First-principles data

PBEsol ΔSCF on r²SCAN+rVV10 geometries run on bare cubic TaN(100), distorted, surface Ta atom (bonded to 5 N, and to Cl of the adsorbate; 0.6 Å below the adsorbate-free surface's top heavy atom; one of 4 alike) beside reacted SiCl4 (split into Si (on N) and 4 × Cl (on Ta)), coverage 0.65 per nm² (remark: its lab check passed, but had no case like this; the thin slab distorts; the surface is metastable, as it has a lower form; the slab is probably too thin, so it may be 0.4 eV off; its calibration, in a metal, may not carry over; other products may be lower) finished: BE(Ta 4f7/2) relative to the Fermi edge with single-line experimental calibration = 23.77 eV